{"compound": "Ti solute at the bcc Mo Σ13 (431)[-111] STGB", "system": "number of solute atoms per unit GB area = 0.99 nm⁻²", "method": "RPBE", "remark": "the same calculation in r2SCAN missed its lab check; the solute's site lies off the boundary plane", "solute segregation energy from its most stable site in bulk Mo to the most favourable segregation site (negative for exothermic segregation) [eV]": -0.05}